At the the study of adsorption in HSE06 (starting from r2SCAN's structures) level, a (211) slab of ZrCa6O8 in Fm-3m shows an energy of adsorption of H2O from the Heyd–Scuseria–Ernzerhof (HSE06) functional of -1.05 eV, an energy of adsorption of NH3 from the Heyd–Scuseria–Ernzerhof (HSE06) functional of -1.16 eV and an E_ads(H2O) − E_ads(NH3) (HSE06) of 0.11 eV.
At the the study of adsorption in HSE06 (starting from r2SCAN's structures) level, a (001) slab of trirutile WCr2O6 shows an energy of adsorption of H2O from the Heyd–Scuseria–Ernzerhof (HSE06) functional of -1.27 eV, an energy of adsorption of NH3 from the Heyd–Scuseria–Ernzerhof (HSE06) functional of -1.28 eV and an E_ads(H2O) − E_ads(NH3) (HSE06) of 0.01 eV.
According to the study of adsorption in HSE06 (starting from r2SCAN+U's structures), a (10-2) slab of Ta3GdO9 in P21/m has an energy of adsorption of H2O from the Heyd–Scuseria–Ernzerhof (HSE06) functional of -0.85 eV, an energy of adsorption of NH3 from the Heyd–Scuseria–Ernzerhof (HSE06) functional of -0.97 eV and an E_ads(H2O) − E_ads(NH3) (HSE06) of 0.12 eV.
At the the study of adsorption in HSE06 (starting from r2SCAN's structures) level, a (100) slab of tetragonal double perovskite GaSr2SbO6 shows an energy of adsorption of H2O from the Heyd–Scuseria–Ernzerhof (HSE06) functional of -0.83 eV.
At the the study of adsorption in HSE06 (starting from r2SCAN's structures) level, a (001) slab of Hf2Ba3O7 in I4/mmm shows an energy of adsorption of H2O from the Heyd–Scuseria–Ernzerhof (HSE06) functional of -0.83 eV, an energy of adsorption of NH3 from the Heyd–Scuseria–Ernzerhof (HSE06) functional of -0.51 eV and an E_ads(H2O) − E_ads(NH3) (HSE06) of -0.32 eV.